Calculated properties

According to PET-OMAD-S (machine-learned potential), monoclinic sodium hydroxide (-1.5% uniaxial strain along [010]) has a lowest Γ-point phonon frequency excluding acoustic modes (imaginary reported as negative) of -328.6 cm^-1. According to PBE0, Hg₃ZnS₃Se (Pm) (on the lattice of Cd3ZnS3Se) has a calculated energy gap of 1.65 eV. According to DFT-PBEsol, Co₄B₃ (C2/c) (+3% uniaxial strain along [010]) has a mean atomic volume of 8.1 Å³/atom. According to DFT (LDA), SbFeO₂F₂ (C2/c) (remark: doubtful: the k-points may have missed a band edge, or a crossing of bands) has a direction-averaged hole mass m_h (harmonic mean) of 1.424 m_0.